Au_6 on Si(111):CH3, one CH3 per outermost Si atom, lowest-lying isomer found, unreacted with the support by rev-vdW-DF2 (remark: the same calculation in r2SCAN+rVV10 missed its lab check) => energy per atom relative to the bulk metal 1.28 eV, binding energy per atom against free atoms (positive if bound) 2.09 eV, energy to split into adsorbed clusters of 4 and 2 atoms 2.31 eV, energy to split into adsorbed clusters of 3 and 3 atoms 3.22 eV